Simulation summary

TASK gives In3GaAl2As6 (#8) an onset energy of strong light absorption (abs. coeff. 10/μm) of 2.625 eV, a power reflection coefficient at 589 nm of 28.23 %, a refractive index at 589 nm of 3.257, a 589 nm extinction coefficient of 0.179, a refractive index at 193 nm of 1.994 and a 193 nm extinction coefficient of 2.290. revPBE0 predicts that SrAu2GeS4 (#23) has an onset energy of strong light absorption (abs. coeff. 10/μm) of 3.712 eV, a power reflection coefficient at 589 nm of 20.93 %, a refractive index at 589 nm of 2.687, a 589 nm extinction coefficient of 0.000, a refractive index at 193 nm of 2.630 and a 193 nm extinction coefficient of 1.726. DD-PBE0 gives KCN (Cc) (at 0.5 GPa) an onset energy of strong light absorption (abs. coeff. 10/μm) of 10.70 eV, a power reflection coefficient at 589 nm of 3.047 %, a refractive index at 589 nm of 1.423, a 589 nm extinction coefficient of 0.000, a refractive index at 193 nm of 1.492 and a 193 nm extinction coefficient of 0.000. Experiment gives KCN (cubic, Fm-3m) at ambient pressure a refractive index of 1.41 (at 589 nm). r2SCAN predicts that CuBSSe (Cc) (+1.6% biaxial strain in the (100) plane, other dimensions held) has an onset energy of strong light absorption (abs. coeff. 10/μm) of 2.866 eV, a power reflection coefficient at 589 nm of 27.98 %, a refractive index at 589 nm of 3.246, a 589 nm extinction coefficient of 0.003, a refractive index at 193 nm of 2.705 and a 193 nm extinction coefficient of 1.616. PBEsol gives CdGeO3 (cadmium metagermanate) (#167) an onset energy of strong light absorption (abs. coeff. 10/μm) of 3.189 eV, a power reflection coefficient at 589 nm of 18.11 %, a refractive index at 589 nm of 2.478, a 589 nm extinction coefficient of 0.091, a refractive index at 193 nm of 2.174 and a 193 nm extinction coefficient of 0.821. r2SCAN predicts that CaGeP2O8 (#15) has an onset energy of strong light absorption (abs. coeff. 10/μm) of 6.223 eV, a power reflection coefficient at 589 nm of 6.994 %, a refractive index at 589 nm of 1.719, a 589 nm extinction coefficient of 0.000, a refractive index at 193 nm of 2.028 and a 193 nm extinction coefficient of 0.240. r2SCAN predicts that K2O (dipotassium oxide) (#62) has an onset energy of strong light absorption (abs. coeff. 10/μm) of 4.282 eV, a power reflection coefficient at 589 nm of 8.603 %, a refractive index at 589 nm of 1.830, a 589 nm extinction coefficient of 0.000, a refractive index at 193 nm of 1.332 and a 193 nm extinction coefficient of 0.919. v2-sregTM gives In2Te3 (diindium tritelluride) (#109) an onset energy of strong light absorption (abs. coeff. 10/μm) of 2.376 eV, a power reflection coefficient at 589 nm of 29.09 %, a refractive index at 589 nm of 3.317, a 589 nm extinction coefficient of 0.276, a refractive index at 193 nm of 1.329 and a 193 nm extinction coefficient of 2.062.